Computed values

[r2SCAN+SOC] ordered Zr0.5Ti0.5NbN2 in P3m1: DOS near EF (about ±0.4 eV) = 0.311 states/eV per atom
[r²SCAN] ordered Mg1.5Zn0.5GeO4 in R-3m, antimony replacing germanium, 1 in 4: net spin magnetisation per cell = 0.905 μ_B, largest on-site spin moment = 0.183 μ_B